Task: estimate the HSE06 on r2SCAN geometries result for an O atom (bonded to 2 In and 2 Zn; 3.84 Å from the defect) at an O vacancy holding two H (charge +2; as one H on metal and a hydroxyl; the missing O was bonded to 2 Ga and 1 Zn; nearest metals Ga at 1.9 Å, Ga at 1.9 Å, Zn at 2.6 Å, In at 3.6 Å and Ga at 3.8 Å) in amorphous InGaZnO₄ with a low mass density of 5.24 g cm⁻³ (remark: such values missed their lab check; a learned potential made the glass).
Answer: C_Q (e²qQ/h) of ¹⁷O -1.42 MHz